HSE06 run on MgZnGaSbN4 (Pc) finished: calculated least direct gap = 2.23 eV
r²SCANh run on RbHfAsS (#160) finished: calculated least direct gap = 2.08 eV, calculated band gap with spin-orbit coupling = 1.07 eV, density = 6.01 g/cm³, energy above competing phases = 33 meV/atom
HSE06 run on Ca₄Ga₇AlO₁₆ (#6) finished: calculated least direct gap = 5.35 eV, calculated band gap with spin-orbit coupling = 5.28 eV
HSE06 run on Rb2SrTa2O7 (I4/mmm) finished: calculated least direct gap = 4.15 eV, calculated band gap with spin-orbit coupling = 3.60 eV
r²SCAN0 run on LiMgSbO₄ (#82) finished: calculated least direct gap = 5.87 eV, density = 4.71 g/cm³, energy above competing phases = 28 meV/atom
HSE06 run on Pt2Sc2O7 (Fd-3m) finished: calculated least direct gap = 4.06 eV
HSE06 run on GaAl₅Sb₆ (#157) finished: calculated least direct gap = 1.44 eV, calculated band gap with spin-orbit coupling = 1.08 eV
HSE06 run on RaBaCuScO₃Te (#129) finished: calculated least direct gap = 2.14 eV, calculated band gap with spin-orbit coupling = 1.91 eV